compound  space group  case  method  calculated energy gap [eV]  lab value
PdAu<sub>2</sub>Al<sub>6</sub>  No. 71  (001)-oriented surface, film 6.3 angstroms in thickness  HSEsol+SOC  0.00  -
CoNiGe  -  (10-10) surface slab, ≈11-Å-thick layer, indices in the ordered crystal's lattice basis  DFT-HSE06  0.00  -
CaPt<sub>3</sub>P  No. 107  (100)-oriented surface, film 6.0 angstroms in thickness  DFT-HSE06  0.00  bulk CaPt3P (antiperovskite-based tetragonal, P4/nmm): band gap 0 eV (a metal, no gap)
Nb<sub>3</sub>W<sub>3</sub>Mo<sub>2</sub>  No. 71  -  optPBE-vdW  0.00  -
MgZn<sub>2</sub>Se<sub>2</sub>Te  No. 8  (010)-oriented surface, film 6.2 angstroms in thickness  DFT-HSE06  3.07  -
Zr<sub>2</sub>ZnC  -  (001) surface slab, ≈9-Å-thick layer, indices in the ordered crystal's lattice basis  DFT-r2SCAN  0.00  -
MgAlGaGeN<sub>4</sub>  No. 46  -  DFT-HSE06  2.03  -
Sn<sub>3</sub>O<sub>4</sub>  No. 55  -  DFT-PBEsol  0.82  Sn3O4 (phase not stated): optical gap 2.73 eV (microwave-hydrothermal flower-like microspheres)
β-RbCuC<sub>2</sub>  -  (110)-oriented surface, film 9.5 angstroms in thickness  DFT-HSE06  3.13  -
GaF<sub>3</sub>  -  (10-10) surface slab, ca. 7 Å thick, outermost fluorine exchanged for chlorine  DFT-HSE06  5.84  -
WTiO4  I41md  (110) surface, 4.7 Å film  DFT-HSE06  0.00  -
Zr<sub>2</sub>Co<sub>2</sub>Sn  No. 65  (100)-oriented surface, film 5.8 angstroms in thickness  DFT-PBEsol  0.00  -
HfZrCSb  No. 164  (11-20)-oriented surface, film 6.8 angstroms in thickness  DFT-HSE06  0.00  -
Nb<sub>2</sub>SiSSe  No. 156  -  SCAN+rVV10  0.00  -
Sr<sub>2</sub>Ni<sub>2</sub>Sn<sub>2</sub>N  No. 12  (010)-oriented surface, film 6.2 angstroms in thickness  DFT-HSE06  0.00  -
ScSH  P-6m2  -  TASK  1.56  -